DFT results

Crystal & Space group & System & Theory & Result \\
\hline
Hf3Ti3O & Cm & - & PBE & density of states within about 0.4 eV of the Fermi level 0.857 states/eV per atom \\
Al$_6$WTi & P4/mmm, tetragonal & substitutional vanadium impurity at the tungsten site, 1 in 4 & PBEsol & density of states within about 0.4 eV of the Fermi level 0.328 states/eV per atom \\
Pt$_2$Pd$_4$La$_9$ & P1, triclinic & - & PBE & density of states within about 0.4 eV of the Fermi level 1.050 states/eV per atom \\
ordered PdGe$_{0.5}$Si$_{0.5}$ & Pmn2$_1$, orthorhombic & - & PBEsol & density of states within about 0.4 eV of the Fermi level 0.271 states/eV per atom \\
Pd$_3$Ca$_2$Ge & R$\bar{3}$m, rhombohedral & substitutional zirconium impurity at the calcium site, 12.5% Zr & vdW-DF-C09 & density of states within about 0.4 eV of the Fermi level 0.474 states/eV per atom \\
NiPt$_4$Si$_5$ & P3m1, trigonal & substitutional aluminum impurity at the silicon site (site 2 of 5), 6.67% Al & optB88-vdW & density of states within about 0.4 eV of the Fermi level 0.364 states/eV per atom \\
Nb$_2$Ta$_2$HfC$_5$ & Cm, monoclinic & neutral missing niobium atom (site 2 of 2), 30-atom cell & r²SCAN+SOC & density of states within about 0.4 eV of the Fermi level 0.252 states/eV per atom \\
Co3Ni2Si10 & R-3m & Au substituting for Ni, 16.7% Au & r²SCAN+rVV10 & density of states within about 0.4 eV of the Fermi level 0.203 states/eV per atom \\
TaWO$_4$ & P$\bar{4}$2$_1$m, tetragonal & substitutional nitrogen impurity at the oxygen site (next to 2 Ta and 1 W), 1 in 16 & r2SCAN & density of states within about 0.4 eV of the Fermi level 0.337 states/eV per atom \\
La$_2$SbBi & R$\bar{3}$m, rhombohedral & - & PBEsol & density of states within about 0.4 eV of the Fermi level 0.210 states/eV per atom \\
ordered Sn$_{0.375}$Si$_{0.125}$Ge$_{0.5}$ & P3m1, trigonal & substitutional antimony impurity at the germanium site (site 4 of 4), 25% Sb & r2SCAN & density of states within about 0.4 eV of the Fermi level 0.281 states/eV per atom \\
Ru$_3$Cu & Pm$\bar{3}$m, cubic & - & BLYP & density of states within about 0.4 eV of the Fermi level 1.427 states/eV per atom; spin polarisation near the Fermi level 4.40 %; largest spin moment on one atom 0.444 μB \\